r2SCAN ΔSCF on r2SCAN+rVV10 geometries predicts that a C atom (bonded to 2 H and 2 C; one of 2 alike) of intact adsorbed (benzene)(1,3-cyclohexadiene)ruthenium on bare Mo(110) (coverage 0.89 per nm²) (remark: its lab check passed, but had no case like this; partly dissociated, with a bond stretched by over 18%; the hole is probably overscreened in this small cell; a charge-transfer final state, so the main line may lie higher) has a core-level C 1s binding energy (from the Fermi level, calibrated to one measured line) of 285.48 eV.
PBE0-D3(BJ) predicts that gaseous Cr(mmp)3 (mmp: 1-methoxy-2-methyl-2-propoxo) has a shortest Cr-O distance (centre to ligand) of 1.872 Å, a longest Cr-O distance (centre to ligand) of 2.176 Å, an intrinsic atomic orbital charge on the central Cr of 1.46 e and a Bader charge on the central Cr of 1.89 e.
ωB97M-V//r2SCAN+rVV10 predicts that the reaction HfCl4 → HfCl4* (between the inhibitors) at a full inhibitor layer of trimethoxy(propyl)silane (bound by Si(nPr)(OMe)3 + H* → SiC5H13O2* + CH4O; 2.0 per nm²) on amorphous TiO2 with 4.1 OH per nm² (1.46 nm² cell) (remark: not checked against measurements; one patch of a glass that a learned potential made) has a reaction energy (from the separated reactants to the adsorbed products) of -2.20 eV.
scalar-relativistic r2SCAN gives an isolated neutral S–Cu atom pair (lowest electronic state found, relative to the separate atoms) (remark: not checked against measurements) an interaction energy (1.8 Å apart) of -2.735 eV.
HISS + one-dimensional multiphonon theory with HSE06 coupling gives gallium-site lithium (Li_{Ga}) in monoclinic gallium sesquioxide (on the Ga site with 4 O neighbours at a mean 1.84 Å, net spin 2 μB at charge 0 and 1 μB at charge -1) (remark: the host also self-traps holes; from an extrapolated curve; near or past the s-wave limit, so it only shows fast capture; such values missed their lab check badly, and real capture can be far faster) a direct multiphonon capture cross-section at 300 K (hole capture at charge -1) of 1.2e-14 cm².
ωB97M-V/C-PCM//B3LYP-D4 gives the Si–Si oxidation reaction between the HO2⁻ anion and the Si(OH)3–SiH3 molecular cluster model of silicon in water (1 further explicit water, etchant at 1 mol/L, multistep oxidation) (remark: this method missed its lab check; the change with temperature is unreliable; with so few waters the separated reactants lie too high, so the etchant seems too reactive) a log10 of the Eyring rate per bond in s⁻¹ (80 °C, 1 mol/L of etchant) of 9.0.
ωB97X-D3(BJ) gives gaseous AlMe2(PH3)⁻ (singlet, anion of: dimethyl(phosphine)aluminium) a Hirshfeld charge on the Al atom of -0.19 e, a Hirshfeld charge on each methyl ligand of -0.38 e and a Hirshfeld charge on the phosphine ligand of -0.05 e.
r2SCAN+rVV10 predicts that the etch step (*Si)2(*SiH)GeH + HF(g) → (*Si)(*SiH)GeHF + *SiH (HF breaking the Ge-Si back bond) on Si0.5Ge0.5(100)-2×1 capped with one H per dimer atom (at a site where one Ge atom starts bonded to H at 1.54, Si at 2.40, Si at 2.41, Si at 2.44 Å, 1.22 nm² cell) (remark: this method missed its lab check on barriers; a lower path may exist; one random arrangement of the alloy) has an activation barrier (from the adsorbed state) of 1.84 eV, a transition-state energy (relative to the separated reactants) of 1.61 eV, a reverse barrier of 1.35 eV and an overall barrier (largest rise from any state to a later one) of 1.84 eV.